Calculated properties

## periodic stack of TiO2 and SiO2 (001) layers sharing one rutile lattice, 5 and 1 cation planes in turn, stress-free, space group C2/m, the ideal rutile cell's axes a ≤ b
PBEsol results
remark: the same calculation in PBEsol on the r2SCAN+rVV10 structure missed its lab check
a-axis high-frequency permittivity ε∞: 6.48
ion-clamped dielectric constant along b: 6.48
high-frequency dielectric constant along c: 7.80

## alpha-Al2O3 [R-3c], As on O's site, in its lowest form at each charge
HSE06 results
remark: not checked against measurements
charge-state +1 relaxation volume, Fermi level pinned to the valence band edge: 19.4 Å^3
V_rel (q = +1, EF = CBM): 27.7 Å^3
∂E^f/∂ε_biax, (001) plane, tensile ε > 0, q = +1, EF = VBM: -500 meV/%
dE_f/dε for uniaxial stress ∥ [100] (ε > 0 in tension, q = +1, EF = E_VBM, min. over orientations): -223 meV/%
upper limit over orientations of the formation energy vs. tensile strain slope, uniaxial stress along [100], charge +1, Fermi energy at the valence band edge: -90 meV/%

## bare W(110), reaction Ru(PhEt)(Et-chd) → Ru(PhEt)* + Et-chd* (Ru(PhEt)(Et-chd) = (1-ethyl-1,4-cyclohexadiene)(ethylbenzene)ruthenium), 1.13 nm² cell
RPBE//r2SCAN+rVV10 results
remark: not checked against measurements
ΔE, separated reactants → adsorbed products: -2.37 eV

## CoSi2 [Fm-3m], isolated [110] nanowire with a diameter of 1.01 nm, made, 24 atoms per repeat, as Co8Si16, 300 K, current along the wire
r2SCAN results
remark: not checked against measurements; magnetic here, unlike the bulk, perhaps spuriously; another spin state competes; the k-mesh may miscount a channel
Sharvin conductance: 4.81 G₀
G_ballistic/A: 0.467 ×10¹⁵ S/m²
ratio of ballistic conductance per cross-sectional area to that of the bulk: 0.585
electrical conductivity normalized to the bulk value for the same constant relaxation time: 0.292
majority-spin fraction of the ballistic conductance: 54 %

## amorphous oxide of In and Ga in the atomic ratio 2:1, O atom (bonded to 2 In and 2 Ga; 3.22 Å from the defect) at interstitial H (charge +1; as a hydroxyl; nearest metals In at 2.4 Å, In at 2.6 Å, In at 2.7 Å, In at 2.7 Å and Ga at 2.9 Å)
HSE06 on r2SCAN geometries results
remark: such values missed their lab check; a learned potential made the glass
¹⁷O NMR quadrupolar coupling parameter C_Q: -2.03 MHz

## polar orthorhombic (Pca21) HfO2 with Ce on 3.12% of the cation sites, stress-free, one quasi-random Hf31CeO64 cell
r2SCAN+rVV10 results
a-axis length: 5.241 angstrom
unit-cell parameter b: 5.032 angstrom
c-axis lattice parameter: 5.058 angstrom

## gaseous SiH2(NEt2)2, name: bis(diethylamino)silane (BDEAS)
ωB97M-V//ωB97X-D3(BJ) results
E(cation, optimized) − E(cation, neutral geometry): -0.43 eV

## a free-standing (101) film of 8 cation layers cut from polar orthorhombic (Pca21) ZrO2, polar axis c, at +3% biaxial strain, with 1 × (OH⁻ added on the positive face and H⁺ added on the negative face) per 39 Å² cell
r2SCAN+rVV10 results
remark: the same calculation in HSE06 missed its lab check; sensitive to the arrangement of H; the k-mesh can miss a band edge
IP (bulk VBM, P⁺ surface): 7.44 eV
ionization energy (IE) from the bulk VBM at the face with negative polarization charge: 5.88 eV

## Be-Sn co-doped wurtzite GaN with 8.33% Be and 8.33% Sn on the cation sites, stress-free, one quasi-random Ga40Be4Sn4N48 cell
r2SCAN+rVV10 results
mean qB(Ga): 1.66 e
mean qB(Be): 1.73 e
mean qB(Sn): 2.04 e
mean qB(N): -1.70 e

## TaN [P-6m2], free-standing 0.72 nm thick (0001) film, 5 atomic layers, both faces Ta-terminated, with 6.7 Cl atoms/nm² adsorbed in an ordered layer on the top face, 300 K, current along [11-20]
PBEsol + non-self-consistent spin-orbit coupling on rescaled r2SCAN geometries results
remark: not checked against measurements; a slightly lower magnetic state may exist; the adsorbed atoms are so close that they probably repel and overlap
width-normalised ballistic conductance for a chemical potential shift of -0.2 eV: 6.10 G₀/nm
width-normalised ballistic conductance for a chemical potential shift of -0.1 eV: 5.38 G₀/nm
width-normalised ballistic conductance for a chemical potential shift of +0.1 eV: 3.26 G₀/nm
width-normalised ballistic conductance for a chemical potential shift of +0.2 eV: 2.63 G₀/nm

## amorphous SiO2 with 4.1 F per nm², HfCl4 adsorbed, 1.45 nm² cell
r2SCAN+rVV10 results
remark: one patch of a glass that a learned potential made; the slab has a lower form
change in the cell's dipole moment on adsorption (positive if its positive end points outward): -0.06 e Å
adsorption-energy ZPE correction: 0.01 eV
entropy change on adsorption (harmonic approximation, 250 °C, 1 bar): -163 J/(mol K)

## reaction of adsorbed Ti(NH)I2 to give adsorbed Ti(HI)NI on a slab of TiN(100) terminated by N/Ti
rev-vdW-DF2 results
remark: this method missed its lab check
transition-state energy relative to the adsorbed reactant: 2.83 eV

## InGaZnO4 (amorphous, low density, 5.53 g/cm³), O atom (bonded to 3 In; 3.23 Å from the defect) at an O vacancy (charge 0; the missing O was bonded to 2 In and 2 Zn; nearest metals In at 1.6 Å, In at 1.9 Å, Zn at 2.4 Å, Zn at 3.1 Å and Ga at 3.6 Å)
r2SCAN results
remark: not checked against measurements; a learned potential made the glass; with the core hole its sign may differ
initial-state O 1s core-level binding energy shift relative to the O average in the defect-free film: -0.81 eV
initial-state oxygen 1s core-electron binding energy minus that of the same atom without the defect: -0.19 eV

## an isolated pair of neutral Sc and Lu atoms, lowest electronic state found, classical scattering by the repulsive part of the potential, by centre-of-mass energy
scalar-relativistic MP2 results
remark: not checked against measurements; far from CCSD(T), as second order isn't enough
elastic momentum-transfer cross section Qm at 100 eV: 4.05 Å²
elastic momentum-transfer cross section Qm at 300 eV: 2.54 Å²
elastic momentum-transfer cross section Qm at 1000 eV: 1.42 Å²

## zinc blende GaN with Gd on 16.7% of the cation sites, stress-free, one quasi-random Ga40Gd8N48 cell
HSE06 on r2SCAN+rVV10 geometries results
remark: this method missed its lab check; 4f levels left out
calculated band gap (counting any defect levels): 3.00 eV

## monoclinic (P21/c) ZrO2 with Se on 1.56% of the anion sites, stress-free, Zr32O63Se cell
r2SCAN results
remark: not checked against measurements
pseudocubic short-axis length: 5.163 angstrom
pseudocubic lattice parameter bpc, with apc ≤ bpc ≤ cpc: 5.271 angstrom
longest pseudocubic lattice constant: 5.297 angstrom

## layered hexagonal polymorph of AlN (kept unbuckled) with boron on 8.33% of all metal sites (those of one basal plane filled before the adjacent plane is started), stress-free, Al44B4N48 cell
r2SCAN+rVV10 results
average effective coordination number of Al: 4.4
mean bond length at Al sites: 1.923 angstrom
average effective coordination number of B: 3.1
mean bond length at B sites: 1.580 angstrom
average effective coordination number of N: 3.9
mean bond length at N sites: 1.864 angstrom

## [Zn(CH5N)(H2O)5]²⁺ in aqueous solution, octahedral, singlet, ligand bound by 1 amine N; ligand, in any protonation state: methylamine
ωB97M-V/SMD//B3LYP-D4 with no outer waters results
partial charge on Zn from IAO population analysis: 1.56 e
intrinsic atomic orbital charge on the methylamine ligand: 0.12 e
average H2O ligand charge (IAO): 0.06 e
IAO charge on the most positive H: 0.433 e

## e + V(OH) → V+ + OH- + e (ion-pair production, gas phase)
ωB97M-V//ωB97X-D3(BJ) results
remark: not checked against measurements
reaction threshold energy from thermochemistry at 0 K: 9.22 eV

## Ru(0001), with a quarter layer of O in hcp hollows (2×2), surface Ru atom (bonded to 9 Ru, and to Hf of the adsorbate; 1.2 Å below the adsorbate-free surface's top heavy atom) beside the adsorbed product of the step HfCl4 → HfCl3* + Cl*, coverage 0.99 per nm²
PBEsol ΔSCF on r2SCAN+rVV10 geometries results
remark: its lab check passed, but had no case like this; the product may have lower forms
Ru 3d5/2 binding energy (referenced to the Fermi level, calibrated to one measured line): 279.52 eV
ΔBE(Ru 3d5/2) vs. the substrate peak: -0.47 eV

## cubic Y2O3 [Ia-3], N on O's site
DD-RSH-CAM results
shortest N–O separation, defect charge +3: 1.24 angstrom
N off-site displacement, q = +3: 1.15 angstrom
shortest N–O separation, defect charge +2: 1.38 angstrom
N off-site displacement, q = +2: 0.96 angstrom
shortest N–Y separation, defect charge 0: 2.30 angstrom
N off-site displacement, q = 0: 0.10 angstrom

## bcc W(110)/C49 ZrSi2(001) interface, listed from the bottom up, matched at 12:3 surface cells, strained by up to 2.2%, each crystal's close-packed rows turned from the last one's by 17°
r2SCAN results
remark: an idealized interface
Bader charge transfer per unit area, bottom W (positive when this W donates electrons): 0.2 e/nm²
net Bader charge per area σ_Bader of the upper ZrSi2: -0.2 e/nm²

## adsorbed MoCl4 on Si-terminated Mo3Si(110)
r2SCAN+rVV10//rev-vdW-DF2 results
remark: the same calculation in rev-vdW-DF2 missed its lab check on binding energies
free energy of adsorption with harmonic vibrational contributions at 200 °C and 10 Pa: -1.50 eV
free energy of adsorption with harmonic vibrational contributions at 300 °C and 10 Pa: -1.20 eV
free energy of adsorption with harmonic vibrational contributions at 400 °C and 10 Pa: -0.91 eV

## organosilicate glass (SiCOH) with two methyl groups to three Si (modelled as Si27C18O45H54), reaction Si-CH3 + NH3 → Si-NH2 + CH4 of one molecule with one Si-CH3 bond, at one 1.83 Å bond picked as typical, with the attacked Si bonded to 3 O and 1 C, and the leaving C to 3 H and 1 Si at angles of 108°, 111° and 113° to the bond
r2SCAN+rVV10 results
remark: not checked against measurements; the glass is a bond-switching model
energy of the pre-reaction complex relative to the gas-phase molecule and the bare glass: -0.30 eV

## monoclinic HfO2 [P2_1/c], P dopant on a Hf site, charge -1, P relaxed off the site, no free-carrier scattering, 1e20 defects/cm³, axes a < b < c
r2SCAN + T-matrix and Boltzmann transport results
remark: this method missed its lab check on dopants that give free carriers; the defect's scattering is probably a little low; the host's anharmonic force constants fit less well than usual
a-axis phonon thermal conductivity at room temperature: 11.1 W/m·K
phonon thermal conductivity in the b direction at room temperature: 12.2 W/m·K
lattice contribution to the thermal conductivity normal to both the a and b axes at room temperature: 9.47 W/m·K

## amorphous mixed oxide of indium, gallium and zinc in the atomic proportions 3:1:1, O atom (neighbours Ga at 1.91 Å (which has 5 O), Zn at 1.98 Å (4 O), Zn at 2.06 Å (5 O), In at 2.08 Å (6 O); 3.38 Å from the defect) at an O vacancy (charge 0; the missing O was bonded to 2 In and 1 Zn; nearest metals In at 1.7 Å, Zn at 1.8 Å, In at 1.9 Å, In at 3.3 Å and Zn at 3.3 Å)
HSE06 on r2SCAN geometries results
remark: such values missed their lab check; a learned potential made the glass; it may ionize in a larger cell; includes a lasting rearrangement of the glass
¹⁷O NMR quadrupolar coupling parameter C_Q: 1.17 MHz
η (EFG): 0.24

## amorphous mixed oxide of indium, gallium and zinc in the atomic proportions 1:1:2, 36 Zn atoms, defect-free, quenched sample 2
LAK on r2SCAN geometries results
remark: such values missed their lab check; a learned potential made the glass
mean absolute ⁶⁷Zn quadrupolar coupling constant C_Q over all sites: 24.0 MHz
mean absolute ⁶⁷Zn C_Q of the 29 ZnO4 sites: 23.9 MHz
mean absolute ⁶⁷Zn C_Q of the 5 ZnO5 sites: 17.5 MHz

## GaAs [F-43m], shear displacement of 1/2[1-10] across the (111) slip plane, in the shuffle set, under 2% tensile biaxial strain in the plane
PBEsol on r2SCAN geometries results
remark: not checked against measurements
γ_usf, relaxed parallel as well as perpendicular to the slip plane: 1083 mJ/m²

## process BCl2I(g) + e⁻ → BClI(g) + Cl⁺(g) + 2e⁻
B2GP-PLYP-D3(BJ)//ωB97X-D3(BJ) results
remark: not checked against measurements
reaction threshold energy from thermochemistry at 0 K: 17.83 eV

## bare (0001)-oriented β-Si3N4 surface, surface N atom (bonded to H and 2 Si; 0.3 Å below the adsorbate-free surface's top heavy atom) beside reacted PH3 (split into PH2 (on Si) and H (on N)), coverage 0.67 per nm²
r2SCAN on r2SCAN+rVV10 geometries results
remark: the surface is metastable, as it has a lower form; other products may be lower
ground-state q_Bader(N): -1.97 e
atoms-in-molecules (AIM) charge on N with the core vacancy present and its charge counted: -1.60 e

## ZrO2:Sr (Pca2₁, 3.12% cation-site substitution, 1.56% of O sites vacant for charge balance), (001) film at 0% biaxial strain, one quasi-random Zr31SrO63 cell, lowest unconstrained path found for polarization reversal in 32 formula units
r2SCAN+rVV10 results
cell volume per cation at the saddle point: 34.23 Å^3
calculated band gap (at the transition state): 4.07 eV

## dissociation of adsorbed AlH(CH3) into adsorbed Al(CH3) and H on the Al/Ir-terminated IrAl(110) surface
harmonic transition-state theory on RPBE//rev-vdW-DF2 results
remark: a bond is so stretched that an adsorbate may be little more than its pieces
log10 of the forward rate constant in s⁻¹ at 200 °C: 11.9
log10 of the forward rate constant in s⁻¹ at 300 °C: 12.1
log10 of the forward rate constant in s⁻¹ at 400 °C: 12.3